crystal & symmetry & case & functional & remark & result \\
\hline
Sr3Al2MoO9 & P-3m1, trigonal & neutral missing Sr atom (VSr) (site 2 of 2), simulation box of 45 atoms & optB86b-vdW & - & cell spin magnetic moment 1.996 μB; maximum atom-resolved spin moment 0.254 μB \\
BeZn4Te5 & R3m, rhombohedral & Bi substituting for Zn (BiZn) (site 3 of 4), 1/16 substitution & r²SCAN & doubtful: the moment doesn't fit the electron count, so bands are partly filled on this k-mesh & cell spin magnetic moment 0.703 μB; maximum atom-resolved spin moment 0.250 μB \\
wurtzite magnesium selenide & - & Bi substituting for Se (BiSe), 1/36 substitution & SOGGA & - & cell spin magnetic moment 1.004 μB; maximum atom-resolved spin moment 0.311 μB \\
In3GaAs4 & Amm2, orthorhombic & - & WC & - & E_form -0.14 eV per atom \\